Computed values

InLiSe (C2/m), external pressure of 4 GPa
functional: PET-OMAD-S (machine-learned potential)
cell volume per atom: 23.0 Å³/atom

rock-salt CaO (Fm-3m)
functional: DFT-HSE06
calculated energy band gap: 5.33 eV
lab value: band gap 6.9 eV (direct, from optical data)

Cd2I3Cl (R-3m), +0.8% biaxial strain in the (0001) plane
functional: PBE+D3(BJ)
remark: doubtful
hole conductivity effective mass (directional harmonic mean): 0.673 m0

NaYF4 (R-3m), external pressure of 2.5 GPa
functional: PBE0@PBE
calculated energy band gap: 10.19 eV